Nb8Ni3Ru (C2/m) by DFT-r2SCAN → density of states within about 0.4 eV of the Fermi level 0.950 states/eV per atom, shear modulus (Hill average) 44.89 GPa, Young's modulus (Hill average) 125.1 GPa, Poisson's ratio (Hill average) 0.394, longitudinal speed of sound in a polycrystal 5.340 km/s, transverse speed of sound in a polycrystal 2.238 km/s
Au4Ag3CdIn (P-1), P-1 order with 67% unlike pairs by DFT-HSE06 → density of states within about 0.4 eV of the Fermi level 0.234 states/eV per atom
W3VS6Se2 (P3m1) by DFT (LDA) → density of states within about 0.4 eV of the Fermi level 0.191 states/eV per atom, spin polarisation near the Fermi level -8.99 %, largest spin moment on one atom 0.588 μB
Cu2TiO4 (Fd-3m), on the lattice of Fe2TiO4 by DFT-r2SCAN → density of states within about 0.4 eV of the Fermi level 0.600 states/eV per atom, spin polarisation near the Fermi level -99.53 %, largest spin moment on one atom 0.651 μB